Simulation summary

- tetragonal (P42/nmc) HfO2 with Mg on 9.38% of the cation sites and compensating vacancies on 4.69% of the O sites, stress-free, one quasi-random Hf29Mg3O61 cell: r2SCAN+rVV10 (remark: not checked against measurements; the tetragonal cell is distorted, and is tetragonal only on average; nearer to cubic than to tetragonal) mean optical permittivity 4.57
- tetragonal P42/nmc ZrO2 with Al and Ta substituting 12.5% and 12.5% of the cations, respectively, fully relaxed Zr24Al4Ta4O64 supercell, one special quasi-random structure: r2SCAN+rVV10 (remark: not checked against measurements; the tetragonal cell is distorted, and is tetragonal only on average; the cell is held, and may deform if free) mean optical permittivity 4.91